1. otherwise H-covered Si(001) with a (2×1) reconstruction, reaction BH2* + H* → BH* + H2(g) (elimination from an adsorbed fragment; the group's H leaves with the other site's H) at the two atoms of one dimer (Ge-BH2 and Ge-H), slab model with a 2.36 nm² lateral cell: ωB97M-V//r2SCAN+rVV10 with a CCSD(T) cluster correction (remark: not checked against measurements; other bonds change too; the surface rearranged as it relaxed) Ea (relative to the path's starting point) 1.51 eV, reverse barrier from the adsorbed products 0.21 eV
2. a shorted capacitor of wurtzite Al0.67Sc0.33N (0001) between Hf(0001) electrodes, 8 cation planes thick, ordered alloy with zigzag chains of the rarer cation, hcp Hf strained to fit the film, single domain, planes counted from the interface that the polarization points away from: r2SCAN+rVV10 (remark: not checked against measurements; an interface reacted) avg. cation Bader charge, cation plane no. 1 1.48 e, avg. cation Bader charge, cation plane no. 2 2.20 e, avg. cation Bader charge, cation plane no. 3 2.23 e, avg. cation Bader charge, cation plane no. 4 2.23 e, avg. cation Bader charge, cation plane no. 5 2.22 e, avg. cation Bader charge, cation plane no. 6 2.22 e
3. gas-phase ion-pair formation e⁻ + Mo(O)MeCl → MoOCl⁺ + CH3⁻ + e⁻: ωB97M-V//ωB97X-D3(BJ) (remark: not checked against measurements) minimum energy thermochemically required for the reaction at 0 K 11.02 eV
4. amorphous HfO2 with 6.7 OH/nm², reaction O-H* + Hf(NO3)4 → O-Hf(NO3)3* + HNO3, 1.19 nm² of surface per supercell: r2SCAN+rVV10 (remark: not checked against measurements; one patch of a glass that a learned potential made) final-state energy with products adsorbed, relative to reactants at infinite separation -1.79 eV, reaction energy including product desorption, relative to the separated reactants -1.39 eV, ΔE_des (gaseous product) 0.40 eV
5. pristine W(110), inhibitor layer of isopropanol (bound by iPrOH → C3H7O* + ½ H2), 1.48 nm² of surface per supercell: rev-vdW-DF2//r2SCAN+rVV10 (remark: r2SCAN+rVV10 missed its lab check on layers' densities and losses) reaction energy per added molecule from 4 to 4.7 per nm² -0.42 eV
6. CNC(CH3)NC(ads) on O-precovered Rh(111) with an O areal density of 9.9 × 10^14 cm⁻², slab area 1.01 × 10⁻¹⁴ cm² per cell: rev-vdW-DF2 (remark: the layer rearranges into a higher form than its reference, and a lower one may exist; the search may have missed a lower arrangement of the layer) net Bader charge of the adsorbate -0.34 e, Δφ on adsorption -0.95 eV, highest unscaled harmonic adsorbate frequency ω_max 3070 cm⁻¹
7. α-cristobalite SiO2(101) with 4.9 single silanols per nm², reaction O-GaMe2* + H → O-GaMe(CH2)* + H2 (hydrogen abstraction by a radical; following O-H* + GaMe3 → O-GaMe2* + CH4; the grafted Ga is bonded to one O and one OH of the surface), 1.63 nm² cell: rev-vdW-DF2//r2SCAN+rVV10 (remark: not checked against measurements) energy of reaction ΔEr (reactants and products both separated) -0.16 eV, pre-desorption reaction energy E_rxn (vs. separated reactants) -0.23 eV, energy of desorption of the volatile reaction product 0.07 eV
8. Co at the Σ5 (210)[001] symmetric tilt grain boundary of Cu (fcc), substitutional at Cu site, 7.0 solute atoms/nm²: PBEsol + Landauer transport (remark: the same calculation in r2SCAN missed its lab check on pure metals' clean boundaries; the solute hardly binds there; the solute's site lies off the boundary plane; the functionals differ widely on the added resistance; what a magnetic solute adds depends strongly on the functional) excess specific resistance relative to the clean boundary 0.484 fΩ m², areal resistance 0.624 fΩ m², mean electron reflectivity 42.0 %, areal Landauer conductance 0.6729 ×10¹⁵ S/m²
9. Cu2O(100) surface bearing 5.6 bridging OH groups per nm², representing the native oxide of copper, reaction Hf(NMe2)4 → Hf(NMe2)3* + NMe2* (Hf(NMe2)4 = tetrakis(dimethylamido)hafnium) at a full inhibitor layer of 3-hexyne (bound by hexyne + H* → C6H11*; 2.8 per nm²), 1.43 nm² of surface per supercell: rev-vdW-DF2//r2SCAN+rVV10 (remark: not checked against measurements; a product has no bond to the surface, and might desorb; a surface atom is drawn up, over an unknown barrier) final-state energy with products adsorbed, relative to reactants at infinite separation 0.79 eV
10. shorted FeCAP made of (001)-oriented Pca21 Hf0.5Zr0.5O2 and W(110) electrodes, 4 cation planes thick, ordered alloy, bcc W strained to fit the film, abrupt single-domain model, polarization counted from cubic fluorite, planes counted from the interface that the polarization points away from: r2SCAN+rVV10 (remark: not checked against measurements) out-of-plane polar displacement of cations relative to anions in cation layer 2 0.32 Å, out-of-plane polar displacement of cations relative to anions in cation layer 3 0.33 Å
11. a-InZnO (In:Zn = 1:1), O atom (bonded to 4 In; 3.21 Å from the defect) at interstitial H (charge -1; as a hydroxyl; nearest metals In at 2.6 Å, In at 2.6 Å, Zn at 2.7 Å, In at 2.7 Å and Zn at 2.7 Å): HSE06 on r2SCAN geometries (remark: such values missed their lab check; a learned potential made the glass; the structure isn't a minimum in HSE06; it may ionize in a larger cell; metals trap two of the electrons, and in HSE06 such forms are almost never as stable as charge +1; includes a lasting rearrangement of the glass) electric quadrupole coupling constant C_Q of the O-17 nucleus -1.85 MHz
12. gas-phase reaction NbBr3 → NbBr2 + Br: PBE0-D3(BJ) (remark: not checked against measurements) heat of reaction, ΔH, at 298 K 354.6 kJ mol⁻¹, ΔrS(298 K, 1 bar) 119 J/(mol K)
13. a-InGaZnO4 (low density, 4.75 g/cc), O atom (bonded to 1 In, 1 Ga and 2 Zn; 2.70 Å from the defect) at interstitial H (charge -1; as H on metal; nearest metals Zn at 1.6 Å, In at 2.1 Å, Zn at 2.1 Å, Ga at 3.0 Å and In at 3.2 Å): LAK on r2SCAN geometries (remark: such values missed their lab check; a learned potential made the glass; usually not the lowest form at this charge) electric quadrupole coupling constant C_Q of the O-17 nucleus 2.71 MHz
14. gas-phase reaction In(OiPr)3 → InH(OiPr)2 + Me2CO: r2SCAN-D4//PBE0-D3(BJ) (remark: not checked against measurements) ΔrH(298 K) 74.8 kJ mol⁻¹
15. amorphous Al2O3 with 7.2 OH/nm², reaction C6H15OSi* + H* → C6H16OSi at a full inhibitor layer of butyl(dimethylamino)dimethylsilane (bound by SiMe2(nBu)(NMe2) + H* → SiC6H15* + C2H7N; 2.7 per nm²), 1.11 nm² of surface per supercell: r2SCAN+rVV10 (remark: one patch of a glass that a learned potential made; the slab has a lower form) Bader charge of the reacting Al atom at the transition state 2.60 e, Bader charge of the reacting H atom at the transition state 0.63 e
16. β-silicon nitride (P63/m, No. 176), migration of the P_N–V_N pair, path: the lowest for long-range travel along one line, charge +1: r²SCAN (remark: not checked against measurements) migration energy ΔEm 4.87 eV
17. AlMe2Cl adsorbed on fluorinated bixbyite Y2O3(111), with 3.1 bridging F per nm², adsorbed without dissociation, 0.52/nm²: r2SCAN+rVV10 (remark: not checked against measurements; counts from the monomer, though the vapour can be largely dimers) energy of adsorption, negative when adsorption is favorable -3.03 eV
18. a-InGaZnO (In:Ga:Zn = 1:1:2), Zn atom (bonded to 4 O; 2.77 Å from the defect) at interstitial H (charge +1; as a hydroxyl; nearest metals Ga at 2.4 Å, Zn at 2.5 Å, Zn at 2.6 Å, Zn at 2.8 Å and Ga at 2.9 Å): LAK on r2SCAN geometries (remark: such values missed their lab check; a learned potential made the glass) ⁶⁷Zn quadrupolar coupling constant C_Q 11.7 MHz
19. reactant complex of the gas-phase oxidative addition Ru(dmbd)(CO)2 + HCl → RuH(dmbd)Cl(CO)2, singlet; dmbd: 2,3-dimethylbutadiene: ωB97X-D3(BJ) interatomic distance R(Cl-H) for the bond cleaved during the reaction 1.28 Å, MBO(Cl–H) for the bond broken during the reaction 0.95, d(Ru–Cl) for the bond formed by the reaction 2.56 Å, bond order (Mayer) of the Ru–Cl bond formed on going from reactants to products 0.34, d(Ru–H) for the bond formed by the reaction 3.08 Å, bond order (Mayer) of the Ru–H bond formed on going from reactants to products 0.00
20. diamond cubic silicon (Fd-3m, No. 227), complex formed by H in an interstitial position and C on a lattice site, overall spin moment 0 μB when the defect charge is +1, 1 μB when it is 0: HSE (remark: such barriers missed their lab check, and real ones can be far lower) classical activation energy for hole capture at charge 0, from the CC diagram 0.03 eV, Marcus barrier for hole capture in charge state 0 0.05 eV
21. one W atom adsorbed on a freestanding 1H-MoS2 monolayer bearing one upper-surface V_S, at 4% biaxial tension: HSE06+rVV10 on r2SCAN+rVV10 geometries (remark: not checked against measurements) Eb(top→bottom) through the sheet, referenced to the landing site 2.13 eV, through-sheet diffusion barrier from below, starting at the landing site 2.13 eV
22. t-HfO2 (space group P42/nmc) with uncompensated vacancies on 3.12% of the O sublattice, Hf32O62 periodic cell, no epitaxial constraint, relaxed lattice: r2SCAN+rVV10 mean net Bader charge of Hf 2.66 e, mean net Bader charge of O -1.37 e
23. hydroxylated anatase TiO2(001), with 4.7 terminal OH per nm², reaction O-H* + AlMe3 → O-AlMe2* + CH4 (first ligand exchange), 1.28 nm² cell: transition-state theory on rev-vdW-DF2//r2SCAN+rVV10 (remark: r2SCAN+rVV10 missed its lab check on barriers) log10 of the rate constant in s⁻¹ from the adsorbed state at 100 °C 9.6, log10 of the rate constant in s⁻¹ from the adsorbed state at 200 °C 10.3, log10 of the rate constant in s⁻¹ from the adsorbed state at 300 °C 10.7, log10 of the rate constant in s⁻¹ from the adsorbed state at 400 °C 11.0
24. CH3CCHC(CH2)O adsorbed on CoSi(100) exposing both Co and Si atoms: rev-vdW-DF2 (remark: this method missed its lab check) formation energy relative to CH4(g), H2O(g) and H2(g) 4.42 eV